[DD-RSH-CAM with spin-orbit coupling] tetragonal TlInSe2 [I4/mcm]: theoretical excess of the smallest direct bandgap over the fundamental bandgap at the DD-RSH-CAM level = 0.00 eV
[DD-RSH-CAM with spin-orbit coupling] barium zincate (BaZnO₂) [P3₁21]: theoretical excess of the smallest direct bandgap over the fundamental bandgap at the DD-RSH-CAM level = 0.02 eV
[DD-RSH-CAM with spin-orbit coupling] SrAl₂As₂O₇ [R32]: theoretical excess of the smallest direct bandgap over the fundamental bandgap at the DD-RSH-CAM level = 0.16 eV
[DD-RSH-CAM with spin-orbit coupling] rock-salt CaTe [Fm-3m]: theoretical excess of the smallest direct bandgap over the fundamental bandgap at the DD-RSH-CAM level = 1.30 eV
[DD-RSH-CAM with spin-orbit coupling] Mg₃Se₂S [P3̄m1]: theoretical excess of the smallest direct bandgap over the fundamental bandgap at the DD-RSH-CAM level = 0.86 eV
[DD-RSH-CAM with spin-orbit coupling] Ca₂BiF [P2₁/c]: theoretical excess of the smallest direct bandgap over the fundamental bandgap at the DD-RSH-CAM level = 0.00 eV
[DD-RSH-CAM with spin-orbit coupling] HgCd3S4 [P-43m]: theoretical excess of the smallest direct bandgap over the fundamental bandgap at the DD-RSH-CAM level = 0.00 eV
[DD-RSH-CAM with spin-orbit coupling] CaFe2O4-type BaLa₂O₄: theoretical excess of the smallest direct bandgap over the fundamental bandgap at the DD-RSH-CAM level = 0.10 eV
[DD-RSH-CAM with spin-orbit coupling] Y₂Hf₂O₅S₂ [I4/mmm]: theoretical excess of the smallest direct bandgap over the fundamental bandgap at the DD-RSH-CAM level = 0.00 eV
[DD-RSH-CAM with spin-orbit coupling] AgCd₂AlTe₄ [I4̄]: theoretical excess of the smallest direct bandgap over the fundamental bandgap at the DD-RSH-CAM level = 0.00 eV
[DD-RSH-CAM with spin-orbit coupling] hafnium disulfide (HfS₂) [Pnma]: theoretical excess of the smallest direct bandgap over the fundamental bandgap at the DD-RSH-CAM level = 0.00 eV
[DD-RSH-CAM with spin-orbit coupling] lithium hexafluoroniobate (LiNbF₆) [R3̄]: theoretical excess of the smallest direct bandgap over the fundamental bandgap at the DD-RSH-CAM level = 0.04 eV
[DD-RSH-CAM] neodymium dioxymonocyanamide (Nd₂O₂(CN₂)) [P3̄m1] (remark: 4f levels left out): theoretical excess of the smallest direct bandgap over the fundamental bandgap at the DD-RSH-CAM level = 0.00 eV
[DD-RSH-CAM with spin-orbit coupling] Pb₂B₂O₅ [P1]: theoretical excess of the smallest direct bandgap over the fundamental bandgap at the DD-RSH-CAM level = 0.11 eV
[DD-RSH-CAM with spin-orbit coupling] Cd₄TeSe₃ [P4̄3m]: theoretical excess of the smallest direct bandgap over the fundamental bandgap at the DD-RSH-CAM level = 0.00 eV
[DD-RSH-CAM with spin-orbit coupling] MoSb₂O₆ [P1̄]: theoretical excess of the smallest direct bandgap over the fundamental bandgap at the DD-RSH-CAM level = 0.00 eV
[DD-RSH-CAM] Ti₈O₁₃ [R3̄]: theoretical excess of the smallest direct bandgap over the fundamental bandgap at the DD-RSH-CAM level = 0.08 eV
[DD-RSH-CAM with spin-orbit coupling] cubic boron arsenide [F4̄3m]: theoretical excess of the smallest direct bandgap over the fundamental bandgap at the DD-RSH-CAM level = 2.22 eV
[DD-RSH-CAM with spin-orbit coupling] ZnAlON [Pna2₁]: theoretical excess of the smallest direct bandgap over the fundamental bandgap at the DD-RSH-CAM level = 0.04 eV
[DD-RSH-CAM with spin-orbit coupling] Mg₂ZrO₄ [C2/m]: theoretical excess of the smallest direct bandgap over the fundamental bandgap at the DD-RSH-CAM level = 0.00 eV
[DD-RSH-CAM with spin-orbit coupling] orthorhombic silver indium sulfide: theoretical excess of the smallest direct bandgap over the fundamental bandgap at the DD-RSH-CAM level = 0.00 eV
[DD-RSH-CAM with spin-orbit coupling] Li2SnSe3 [Cc]: theoretical excess of the smallest direct bandgap over the fundamental bandgap at the DD-RSH-CAM level = 0.00 eV
[DD-RSH-CAM with spin-orbit coupling] Rb₅AsS₄Br₂ [Amm2]: theoretical excess of the smallest direct bandgap over the fundamental bandgap at the DD-RSH-CAM level = 0.00 eV
[DD-RSH-CAM with spin-orbit coupling] Al2Ge4O10(O2) [P-1]: theoretical excess of the smallest direct bandgap over the fundamental bandgap at the DD-RSH-CAM level = 0.00 eV
[DD-RSH-CAM with spin-orbit coupling] Ga₂Ge₄O₁₀(O₂) [P1̄]: theoretical excess of the smallest direct bandgap over the fundamental bandgap at the DD-RSH-CAM level = 0.01 eV
[DD-RSH-CAM with spin-orbit coupling] ScInTe₃ [Cmc2₁]: theoretical excess of the smallest direct bandgap over the fundamental bandgap at the DD-RSH-CAM level = 0.10 eV
[DD-RSH-CAM with spin-orbit coupling] Ag₂ZnSiTeSe₃ [Cm]: theoretical excess of the smallest direct bandgap over the fundamental bandgap at the DD-RSH-CAM level = 0.03 eV
[DD-RSH-CAM with spin-orbit coupling] barium dititanate (BaTi₂O₅) [Pnma]: theoretical excess of the smallest direct bandgap over the fundamental bandgap at the DD-RSH-CAM level = 0.25 eV
[DD-RSH-CAM with spin-orbit coupling] cubic strontium stannate [Pm3̄m]: theoretical excess of the smallest direct bandgap over the fundamental bandgap at the DD-RSH-CAM level = 0.76 eV
[DD-RSH-CAM with spin-orbit coupling] SrCaYBiO₆ [P1̄]: theoretical excess of the smallest direct bandgap over the fundamental bandgap at the DD-RSH-CAM level = 0.23 eV
[DD-RSH-CAM with spin-orbit coupling] Ag2InGaTe2Se2 [C2]: theoretical excess of the smallest direct bandgap over the fundamental bandgap at the DD-RSH-CAM level = 0.00 eV
[DD-RSH-CAM with spin-orbit coupling] Ru₂Ge₃ [P4̄c2]: theoretical excess of the smallest direct bandgap over the fundamental bandgap at the DD-RSH-CAM level = 0.00 eV